First-principles data

Calculations on the reaction Cu(P(CH3)3)(acac)* → Cu(CH3C(O)CHC(CH2)O)(P(CH3)3)* + H* on Al-terminated θ-CuAl2(001) precovered with 2.7 CH3CH(CH2)CH3 per nm² (1.83 nm² cell, acac: acetylacetonate) with rev-vdW-DF2 (remark: the surface itself rearranges; the layer rearranges into a higher form than its reference, and a lower one may exist; the search may have missed a lower arrangement of the layer) yield a length of the breaking C-H bond in the transition state of 1.69 angstrom, a magnitude of the TS imaginary frequency with the slab atoms held fixed of 1153 cm⁻¹, a Bader charge on the adsorbate in the transition state (net) of -3.66 e and a zero-point energy correction to the forward activation energy of -0.21 eV. With HSE06, we obtain for a substitutional Ba impurity at the Hf site (Ba_Hf) in monoclinic HfO2 (charge -1, spin 1/2, about C1 symmetry, nucleus: O with 1 O at 2.04 Å and 4 Hf at 2.12 to 2.75 Å, with the most spin) (remark: this charge is never the stable one) a p-orbital spin population in the atom's PAW sphere of 0.453 electrons. Calculations on Ge solute at a Σ17 [001](410) symmetric tilt GB in fcc Cu (one solute atom per 0.79 nm²) with PBEsol (remark: the same calculation in r2SCAN missed its lab check) yield a segregation energy at the most stable site, relative to a substitutional site in bulk Cu (negative = favorable segregation) of -0.36 eV. With LAK on r2SCAN geometries, we obtain for an O atom (bonded to 1 Ga and 3 Zn; to 1 Ga and 2 Zn without the defect; 3.53 Å from the defect) at interstitial H (charge -1; as a hydroxyl; nearest metals Zn at 2.4 Å, In at 2.6 Å, Ga at 2.6 Å, Ga at 2.6 Å and Zn at 2.7 Å) in amorphous In-Ga-Zn-O (In:Ga:Zn = 1:3:6) (remark: such values missed their lab check; a learned potential made the glass; metals trap two of the electrons, and in HSE06 such forms are almost never as stable as charge +1) a C_Q(¹⁷O) of 1.75 MHz. Calculations on an O vacancy near the interface of monoclinic ZrO2 with its (001) face on amorphous SiO2 (5.9 Å into the monoclinic ZrO2 from interface 2, at a site bonded to 3 Zr) with r2SCAN (remark: one site in one model; one charge is only metastable; the same calculation in HSE06 missed its lab check) yield an ε(0/-1) − E_VBM (monoclinic ZrO2) of 4.23 eV and an ε(-1/-2) − E_VBM (monoclinic ZrO2) of 4.37 eV. Calculations on the reaction Rh(CH2CHCHCH2)(Cp)* + O* → Rh(CH2CHCHCH2)* + cyclo[CH(O)CHCHCHCH]* on Rh(100) with harmonic transition-state theory on rev-vdW-DF2 (remark: this method missed its lab check on barriers; only an estimate, as no saddle converged) yield a lg(k_rev/s⁻¹) at 300 °C, site-normalised, unit coverages of 1.0. With r2SCAN, we obtain for an O vacancy with added 2 H near the interface of orthorhombic Hf0.5Zr0.5O2(100) on amorphous Al2O3 (0.7 Å into the amorphous Al2O3 from interface 1) (remark: one site in one model; a lower structure may be missing; the passivant doesn't stay bonded at the defect; not checked against measurements) a binding energy (positive if bound) relative to 2 free H atoms (Fermi level at the VBM of orthorhombic Hf0.5Zr0.5O2) of 8.29 eV. Calculations on migration of the B interstitial in Zr [P63/mmc] with RPBE on rescaled r2SCAN geometries (remark: the same calculation in r2SCAN missed its lab check on diffusivities) yield a 3D migration energy barrier Em without zero-point correction of 1.59 eV and an energy barrier to diffusion in 3D with zero-point vibrational energy from r2SCAN of 1.55 eV.